Crystal & System & Method & Remark & Result \\
\hline
oxygen vacancy with an added hydrogen atom near the interface of SiO$_{2}$ deposited on the polar faces of GaN & 1.4 Å inside the a-SiO$_{2}$ layer, measured from interface 2 with the N-face (000$\bar{1}$) of GaN & r²SCAN & one site in one model; one charge is only metastable; its depth differs with its charge; the same calculation in HSE06 missed its lab check & transition level above valence band of GaN (0/-1) 2.46 eV \\
O_i near the Al$_{2}$O$_{3}$/GaN(0001) interface & 0.0 Å into the GaN from interface 2, the N face, (000-1), of GaN against Al2O3, bonded to 3 Ga at charge +2, bonded to 3 Al at charge -2 & HISS & one site in one model; a metastable level in HSE06; not converged with the cell's size; the same calculation in HSE06 missed its lab check & transition level above valence band of GaN (0/-1) 2.79 eV \\
N vacancy near the heterointerface of Al$_{0.5}$Ga$_{0.5}$N grown pseudomorphically on GaN(0001) & 3.6 Å into the GaN from interface 2 (N-face (000$\bar{1}$) GaN against Al$_{0.5}$Ga$_{0.5}$N), site bonded to 4 Ga & HSE06 & one site in one model; this method missed its lab check & transition level above valence band of GaN (+3/+1) 0.49 eV; transition level below conduction band of GaN (+3/+1) 2.72 eV; transition level above valence band of Al0.5Ga0.5N (+3/+1) 0.76 eV; transition level below conduction band of Al0.5Ga0.5N (+3/+1) 3.39 eV; transition level above valence band of GaN (+1/0) 3.11 eV; transition level below conduction band of GaN (+1/0) 0.10 eV \\
Ga dangling bond (backed by three N) with added NH2 near the interface of Al2SiO5 on GaN(0001) & depth 0.8 Å in the GaN, Ga-polar (0001) face against Al$_{2}$SiO$_{5}$, interface 1 & HSE06 & one site in one model; a lower structure may be missing; the passivant also bonds to other atoms; its depth differs with its charge; this method missed its lab check & transition level above valence band of GaN (+2/0) 0.76 eV \\
interstitial H near the interface of Si3N4 on the polar faces of GaN & 2.7 Å into the amorphous Si3N4 from interface 1, the Ga face, (0001), of GaN against Si3N4, bonded to 1 N at charge +2, bonded to 1 Si at charge -1 & r²SCAN & one site in one model; the defect moves or rebonds away from this site; its depth differs with its charge; the same calculation in HSE06 missed its lab check & transition level above valence band of GaN (+1/-1) 2.34 eV \\
an O vacancy near the interface of HfO2 on GaN(0001) & 0.8 Å into the amorphous HfO2 from interface 1, the Ga face, (0001), of GaN against HfO2, at a site bonded to 1 Ga + 2 Hf & r²SCAN & one site in one model; one charge is only metastable; includes a wider rearrangement of the stack; not converged with the cell's size; the same calculation in HSE06 missed its lab check & transition level above valence band of GaN (0/-1) 3.64 eV \\
a Ga vacancy near the interface of pseudomorphic Al0.25Ga0.75N on GaN(0001) & 4.2 Å into the Al0.25Ga0.75N from interface 1, the Ga face, (0001), of GaN against Al0.25Ga0.75N, at a site bonded to 4 N & r²SCAN & one site in one model; one charge is only metastable; the defect moves or rebonds away from this site; not converged with the cell's size; the same calculation in HSE06 missed its lab check & transition level above valence band of GaN (+4/+3) -0.43 eV \\